SiGe (F-43m) with O on 3.12% of the Si sites (7.3×10²⁰ cm⁻³), ordered alloy, periodic array of neutral dopants, at the undoped r2SCAN lattice, site symmetry 3m, no spin-orbit coupling | HSE06 on r2SCAN geometries (remark: not checked against measurements; another form is close in energy, and other methods may prefer it) | L-valley energy relative to the conduction band minimum in the undoped host: 0.427 eV | L-valley energy shift with respect to the CB edge due to doping: -0.013 eV